Simulation summary

At the r2SCAN level, the (130) surface of CsAu4Ga4 (I4/m) shows a work function of 3.54 eV.
According to r2SCAN+rVV10, a (100)-oriented orthorhombic Ba4CuGaN4 surface (Cmmm, #65) has a work function of 2.07 eV.
At the r2SCAN level, a (10-12)-oriented hexagonal B4TaZr surface (P6/mmm, #191) shows a work function of 4.28 eV.
At the r2SCAN level, a (105)-oriented tetragonal Cu2Se2Tl surface (I4/mmm, #139) shows a work function of 4.66 eV.
According to r2SCAN, a (001)-oriented C54 Si2Ti surface has a work function of 3.60 eV. Measurements on Si2Ti (Fddd) find a work function of 3.95 eV.
At the r2SCAN level, a (111)-oriented tetragonal FeNi2Pt surface (P4/mmm, #123) shows a work function of 5.09 eV.
At the r2SCAN level, a (100)-oriented tetragonal Ag4Li5Sb3 surface (I-4m2, #119) shows a work function of 3.67 eV.
According to r2SCAN, a (100)-oriented orthorhombic Cu4SSe5 surface (Pmmn, #59) has a work function of 5.38 eV.
According to PBEsol, a (0001)-oriented hexagonal BaNb3O6 surface (P-62m, #189) has a work function of 1.15 eV.
According to r2SCAN, a (103)-oriented tetragonal Si6VW2 surface (I4/mmm, #139) has a work function of 5.07 eV.
According to r2SCAN+rVV10, a (001)-oriented orthorhombic PtTe8 surface (Fmmm, #69) has a work function of 4.54 eV.
At the r2SCAN level, a (110)-oriented orthorhombic CaO4Ti2 surface (Cmcm, #63) shows a work function of 2.22 eV.
According to r2SCAN+rVV10, a (101)-oriented monoclinic S2Sc4Se3 surface (C2/m, #12) has a work function of 3.60 eV.
According to r2SCAN+rVV10, a (01-15)-oriented rhombohedral AgTe4 surface (R-3m, #166) has a work function of 4.98 eV.
At the r2SCAN level, a (110)-oriented cubic AgLiMg2 surface (Fm-3m, #225) shows a work function of 3.93 eV.
According to r2SCAN, a (10-1)-oriented monoclinic C5Mo2Nb4 surface (C2/m, #12) has a work function of 3.92 eV.
At the r2SCAN+rVV10 level, a (111)-oriented tetragonal PbSn2Tb surface (P4/mmm, #123) shows a work function of 3.94 eV.
According to r2SCAN, the (01-15) surface of Mn2Co4AlSn (R-3m) has a work function of 4.42 eV.
According to r2SCAN, a (211)-oriented tetragonal Fe3Rh surface (I4/mmm, #139) has a work function of 4.26 eV.
According to r2SCAN, the (111) surface of Li2PdAg (Fm-3m) has a work function of 3.53 eV.
At the r2SCAN+rVV10 level, a (01-12)-oriented trigonal As5Te4 surface (P-3m1, #164) shows a work function of 4.62 eV.
At the r2SCAN level, a (110)-oriented cubic Cu4Si surface (P2_13, #198) shows a work function of 4.78 eV.
At the r2SCAN+rVV10 level, the (210) surface of Sc2BiTe (Pbcm) shows a work function of 4.21 eV.
At the r2SCAN+rVV10 level, a (010)-oriented orthorhombic As2SSc3 surface (Immm, #71) shows a work function of 3.41 eV.
According to r2SCAN, a (101)-oriented tetragonal PPtTa4 surface (P4/mcc, #124) has a work function of 4.36 eV.
According to r2SCAN, a (210)-oriented cubic CCdSc3 surface (Pm-3m, #221) has a work function of 3.02 eV.
At the r2SCAN level, a (103)-oriented tetragonal Fe3Ir3Rh2 surface (P4/mmm, #123) shows a work function of 4.80 eV.
According to r2SCAN, a (10-13)-oriented hexagonal BPt2 surface (P6_3/mmc, #194) has a work function of 5.21 eV.
According to r2SCAN+rVV10, a (011)-oriented orthorhombic Bi2Sb surface (Pmma, #51) has a work function of 4.23 eV.
At the r2SCAN level, the (101) surface of WCoB (Pnma) (no spin) shows a work function of 4.88 eV.
At the r2SCAN level, the (11-2) surface of Ni3Rh8 (C2/m) shows a work function of 4.58 eV.
According to r2SCAN, a (001)-oriented orthorhombic FeO6OsPb2 surface (Imma, #74) has a work function of 3.47 eV.